Calculated properties

AuS2SeThTl (space group Cmcm, orthorhombic); TM; strong optical absorption onset E_onset at 10 μm⁻¹: 2.224 eV; spectral reflectance at 589 nm: 34.96 %; n at 589 nm: 3.876; k (589 nm): 0.247; n at 193 nm: 1.877; k (193 nm): 1.711
Al4As2CdSb2Se (space group Pm, monoclinic); HSE06; strong optical absorption onset E_onset at 10 μm⁻¹: 2.779 eV; spectral reflectance at 589 nm: 30.41 %; n at 589 nm: 3.455; k (589 nm): 0.111; n at 193 nm: 1.386; k (193 nm): 2.595
beta-BeO, germanium substitutional on beryllium, sublattice concentration 1/16; PBEsol; strong optical absorption onset E_onset at 10 μm⁻¹: 3.713 eV; spectral reflectance at 589 nm: 10.02 %; n at 589 nm: 1.926; k (589 nm): 0.000; n at 193 nm: 2.113; k (193 nm): 0.032
AsF6Ge6NO8 (space group R3, rhombohedral); HSE06; strong optical absorption onset E_onset at 10 μm⁻¹: 3.640 eV; spectral reflectance at 589 nm: 10.11 %; n at 589 nm: 1.933; k (589 nm): 0.000; n at 193 nm: 2.474; k (193 nm): 1.220
Ag2S8TiY2Zr (space group C2/m, monoclinic); MS0; strong optical absorption onset E_onset at 10 μm⁻¹: 1.902 eV; spectral reflectance at 589 nm: 31.57 %; n at 589 nm: 3.392; k (589 nm): 0.733; n at 193 nm: 2.187; k (193 nm): 1.286
ordered Sn0.5Si0.5C3 (space group I-4, tetragonal); TASK; strong optical absorption onset E_onset at 10 μm⁻¹: 4.176 eV; spectral reflectance at 589 nm: 23.78 %; n at 589 nm: 2.904; k (589 nm): 0.016; n at 193 nm: 3.815; k (193 nm): 1.569
Hf3In4O12 (space group P1, triclinic); r2SCAN; strong optical absorption onset E_onset at 10 μm⁻¹: 4.583 eV; spectral reflectance at 589 nm: 12.83 %; n at 589 nm: 2.116; k (589 nm): 0.000; n at 193 nm: 2.446; k (193 nm): 0.793
S5SnSr4 (space group I4/m, tetragonal); PBEsol; strong optical absorption onset E_onset at 10 μm⁻¹: 1.576 eV; n at 193 nm: 1.895; k (193 nm): 1.439